{"formula": "W(110) surface with a 1/2 ML (2×1) oxygen overlayer in threefold sites", "case": "surface W atom (bonded to O and 10 W, and to O and Mo of the adsorbate; 1.2 Å below the adsorbate-free surface's top heavy atom) beside reacted MoO2Cl2 (split into ClMoO2 (on W) and Cl (on W)), coverage 0.88 per nm²", "xc": "RPBE ΔSCF on r2SCAN+rVV10 geometries", "remark": "its lab check passed, but had no case like this; other products may be lower", "W 4f7/2 binding energy (referenced to the Fermi level, calibrated to one measured line) [eV]": 31.48, "W 4f7/2 BE shift from the substrate signal [eV]": 0.09}